Computed values

Formula  Symmetry  Functional  Mean Bader charge (Sc) [e]  Mean Bader charge (Mn) [e]  Mean Bader charge (Co) [e]
Sc3MnCo8  R3m  r²SCAN  1.50  0.41  -0.61